DFT results

Q: What does DFT (PBE) give for a 2D form of HfZrSnS6 (hafnium zirconium tin sulfide)?
A: The ionization energy is 6.6 eV.

Task: estimate the DFT-LDA result for cubic Mn-In compound MnIn4 (space group Im-3m, No. 229).
Answer: magnetic moment 0.0 μB per atom

Task: estimate the DFT (PBE) result for a sheet of GeSSe.
Answer: mean in-plane Young's modulus of the sheet 60.19 N/m

Task: estimate the SevenNet-0 (machine-learned potential) result for rhombohedral RuCo2Ni2Si10 (ruthenium cobalt nickel silicide) (space group R-3m, No. 166) (ε_biax = +2% in the (0001) plane, all other strains zero).
Answer: energy relative to the unstrained cell 10.55 meV/atom and mean in-plane stress, positive in tension 5.926 GPa